gaseous RuH (name: ruthenium monohydride) was studied in ωB97M-V//ωB97X-D3(BJ) (remark: not a one-electron transition, so may not be a spectrum's first strong band), where its Ru 4d contribution to the orbital from which the electron is removed in vertical ionisation equals 100 % and its r.m.s. radius of the orbital that loses an electron on vertical ionisation equals 1.0 Å.